Computed values

hybrid DFT (HSE06) gives the vacancy-Sr pair (Va_O–Sr_Hf) in baddeleyite-type hafnium oxide (charge +1, spin 1/2, on the O site with 3 Hf at a mean 2.08 Å, about C1 symmetry, nucleus: Hf with 7 O at 2.04 to 2.26 Å, 2.21 Å from the atom with the most spin) (remark: this charge is never the stable one; the isotropic part lacks core polarization) a ¹⁷⁷Hf isotropic hyperfine parameter a_iso of -13.0 MHz and an axial part (A∥ − A_iso)/2 of the ¹⁷⁷Hf hyperfine tensor of 0.36 MHz.
hybrid DFT (HSE06) predicts that the Sc-Ga pair (Sc_Hf–Ga_Hf) in ordered Hf0.5Zr0.5O2 (Pc) (polar orthorhombic phase, Hf and Zr in alternate (001) planes, charge -1, spin 1/2, about C1 symmetry, nucleus: Hf with 7 O at 2.03 to 2.31 Å, 4.7 Å from the atom with the most spin) (remark: this charge is never the stable one; the isotropic part lacks core polarization) has a ¹⁷⁷Hf isotropic hyperfine parameter a_iso of 3.75 MHz and an axial part (A∥ − A_iso)/2 of the ¹⁷⁷Hf hyperfine tensor of 0.83 MHz.